DFT results

| formula | space group | method | result |
|---|---|---|---|
| ZrTaNb4Mn9Sn5 | I-4 | r²SCAN | magnetic moment 1.24 μ_B/atom |
| BaU2O6 | Fm-3m | r²SCAN+U | E_form -3.47 eV per atom |
| Mg5SiP2 | P21/c | r²SCAN+rVV10 | D_calc 2.04 g/cm³; energy relative to competing phases 36 meV/atom; atomisation energy per atom 3.17 eV per atom |
| Zr3Os3AlSi2(20-21) surface | P-62m | r²SCAN | surface energy σ 2.33 J/m^2 |